## an O vacancy near the interface of amorphous Al2O3 on SnO(001), 2.7 Å into the SnO from interface 1
HISS results
remark: one site in one model; one charge is only metastable; includes a wider rearrangement of the stack; a lower state of another sort isn't counted; the same calculation in HSE06 missed its lab check
Fermi level position above the SnO VBM where the stable charge state changes between +2 and +1: 1.19 eV
Fermi level position above the SnO VBM where the stable charge state changes between +2 and 0: 1.24 eV

## NO adsorption on OH- and H-covered Ge(100)-2×1, one OH and one H per dimer, all OH on the same side of the row, coverage 0.78 per nm², reacted: its N on 2 Ge, inserted into a surface bond, and in the surface 1 Ge-Ge bond opened
r²SCAN+rVV10 results
remark: not checked against measurements; other products may be lower
reactive adsorption energy from the gas (negative if exothermic): -0.91 eV

## Si (Fd-3m), zirconium replacing silicon at the Shockley partial of 90° character, Burgers vector 1/6⟨112⟩, line along ⟨110⟩, glide plane (111), core structure: glide set, with the single-period reconstruction, one defect per 15.4 Å of line
r²SCAN results
nearest-neighbor distance of Zr at the dislocation core, charge state 0: 2.59 Å
Löwdin Q(Zr), core site, charge state 0: 0.50 e
lowest-energy site to core center distance (q = 0): 0.9 Å
Voronoi excess volume, before segregation, of its most favourable core site at charge 0: -1.2 %

## bixbyite (Ia-3) In2O3 with a hydroxylated (111) face carrying bridging OH at an areal density of 3.4 nm⁻², N atom (in C12H33HfN4; bonded to 2 C and Hf; N-C 1.45 to 1.46 Å, N-Hf 2.07 Å; one of 2 alike) of reacted Hf(NEtMe)4 (turned into C12H33HfN4 (with H from the slab, on O)), adsorbed at a surface density of 0.56 × 10¹⁴ per cm²
HSE06 ΔSCF on r²SCAN+rVV10 geometries results
remark: its lab check passed, but had no case like this; other products may be lower
E_B(N 1s) (adsorbate-free surface E_vac = 0, calibrated to one experimental line): 402.28 eV

## gaseous ZrF2Cl, name: chlorodifluorozirconium
binary-encounter-Bethe (BEB) theory on G0W0 levels//ωB97X-D3(BJ) results
remark: not checked against measurements
total electron ionization cross section at 10 eV: 0.218 Å²
total electron ionization cross section at 12 eV: 0.434 Å²
total electron ionization cross section at 15 eV: 1.32 Å²
total electron ionization cross section at 20 eV: 3.47 Å²
total electron ionization cross section at 30 eV: 6.43 Å²
total electron ionization cross section at 50 eV: 9.04 Å²

## HfB2 (P6/mmm), interstitial F, most stable site, F next to 3 Hf and 8 B, F taken from HF with release of H2
RPBE on rescaled r²SCAN geometries results
remark: not checked against measurements
dissolution energy neglecting zero-point vibrations: 6.30 eV
heat of solution with the ZPE correction calculated in r2SCAN: 6.29 eV

## half-monolayer (2×1) phase of O in triply coordinated sites on W(110), surface W atom (bonded to O and 10 W, and to 2 O of the adsorbate; 1.1 Å below the adsorbate-free surface's top heavy atom) beside reacted RuO4 (split into O2Ru (on W) and 2 × O (on W)), adsorbed at a surface density of 0.88 × 10¹⁴ per cm²
r²SCAN+rVV10 results
remark: other products may be lower
d(W–O): 2.07 Å
min. W-W bond distance: 2.67 Å
maximum W–W bond length: 3.25 Å
shortest W(surface)–O(adsorbate) bond length: 2.00 Å
longest W–O bond length to the adsorbate: 2.15 Å

## one V atom on a free-standing trigonal-prismatic (1H) WS2 monolayer with two adjacent S top-bottom pairs missing
r²SCAN+rVV10 results
remark: this method missed its lab check; a lower state that displaces an atom of the sheet isn't counted
binding strength at the deepest site, measured from the isolated atom (positive if bound): 4.09 eV
ΔE at the most stable site vs. bulk V: 0.82 eV
energy of the lowest-energy site referenced to the adatom on the pristine sheet: -2.15 eV

## the reaction NiCp(NO)* → Ni(NO)* + (Cp)* on Ni/Si-terminated NiSi(111) precovered with 4.3 I per nm², 1.16 nm² cell
harmonic transition-state theory on optB88-vdW//rev-vdW-DF2 results
remark: the same calculation in rev-vdW-DF2 missed its lab check on clean surfaces' barriers; the layer rearranges into a higher form than its reference, and a lower one may exist; the saddle has no imaginary mode on a rigid slab; DFT didn't follow the whole path; the saddle is mainly another motion than the bond's breaking; may be too fast, as any rise to the separated fragments isn't counted; further bonds break past the saddle
log10 k_fwd (s⁻¹) at 200 °C: -5.2
log10 k_fwd (s⁻¹) at 300 °C: -2.2
log10 k_fwd (s⁻¹) at 400 °C: 0.0

## the aqueous oxidation of the Ge-Sn bond of GeH2(OH)-SnH3 (a cluster model of GeSn) by peracetic acid, 3 further explicit waters, etchant at 1 mol/L, one-step oxidation
ωB97M-V/C-PCM//B3LYP-D4 results
remark: this method missed its lab check; the change with temperature is unreliable
log₁₀(k_TST/s⁻¹) per bond (80 °C, [etchant] = 1 M): -6.8

## amorphous Ta3N5, reaction Ta-N + NH3 → Ta-NH2 + H-N of one molecule with one Ta-N bond, at one 2.08 Å bond picked as typical, with the attacked Ta bonded to 6 N, and the leaving N to 4 Ta at angles of 99°, 103° and 110° to the bond, in the product
r²SCAN+rVV10 results
remark: a learned potential made the glass; other bonds change too; the molecule splits at another bond first; the attacked bond doesn't fully break; the search may have missed a lower form
distance between the attacked Ta and the leaving N: 2.17 Å
internuclear distance r between the attacked tantalum and the nitrogen of the attacking molecule: 2.19 Å
N–H distance (N from the molecule, H the transferred atom): 2.42 Å
distance between the leaving N and the transferred H: 1.03 Å

## zinc blende GaAs (F-43m), Se at the As position next to N at the As position, charge 0, spin 1/2, about Cs symmetry, nucleus: Ga with 1 N at 2.04 Å, 2 As at 2.50 Å and 1 Se at 2.70 Å, with the most spin
DD-PBE0 on HSE06 geometries results
remark: this charge is never the stable one; the cell is far too small for this state; the isotropic part lacks core polarization
⁶⁹Ga isotropic hyperfine coupling: 1031 MHz
⁶⁹Ga anisotropic hyperfine parameter b (A∥ = a + 2b): 0.75 MHz

## aqueous [Hf(C6H5O)(OH)3(H2O)2], distorted octahedral, singlet, ligand bound by 1 phenolic O; ligand, in any protonation state: phenolate
B3LYP-D4/C-PCM with no outer waters results
bond length r(O-H) at the H bearing the most positive charge: 0.971 Å
zero-point energy correction: 468.8 kJ/mol
co-ordination number of the hafnium centre: 6

## solid Cr(C7H8)(C7H5N) (C7H8 has SMILES Cc1ccccc1, C7H5N has SMILES N#Cc1ccccc1), molecular crystal, space group Pbca, 8 formula units per primitive cell
rev-vdW-DF2 results
mean bond length ⟨d(Cr–C)⟩: 2.148 Å
min. intermol. N-H dist.: 2.56 Å
min. intermol. C-H dist.: 2.70 Å
shortest intermolecular d(H···H): 2.13 Å

## amorphous InZnO_x (In/Zn = 1/3), O atom (bonded to 1 In and 2 Zn; 2.77 Å from the defect) at interstitial H (charge -1; as a hydroxyl; nearest metals In at 2.4 Å, In at 2.5 Å, Zn at 2.6 Å, Zn at 2.8 Å and In at 3.0 Å)
HSE06 on r²SCAN geometries results
remark: such values missed their lab check; a learned potential made the glass; it may ionize in a larger cell; metals trap two of the electrons, and in HSE06 such forms are almost never as stable as charge +1
¹⁷O NMR quadrupolar coupling parameter C_Q: -2.76 MHz

## GaP (F-43m), interstitial Li at the coherent twin boundary on (111), a rotation twin, charge +1, relative to its lowest site in the bulk on the polar fault's lower-energy side
r²SCAN (VASP) results
remark: not checked against measurements; a relaxation didn't converge; uncertain by about 0.005 eV from the potential step across the fault
defect site energy at a distance of 6.7 Å from the central plane of the fault in the anion-face direction (coordination: 4 Ga, 6 P): 0.233 eV
relative energy of the site coordinated by 4 P, 9.1 Å from the fault centre towards the anion-terminated face: 0.000 eV
site energy E_site for a position adjacent to 4 Ga and 6 P, offset 9.1 Å from the middle of the fault toward the cation-polar face: 0.236 eV